tetragonal ordered AlSb0.5As0.5 in No. 115, substitutional iodine impurity at the arsenic site, alloy with ordered site occupancies / r²SCAN+rVV10 / Bader charge of the I atom in charge state +2 -0.81 e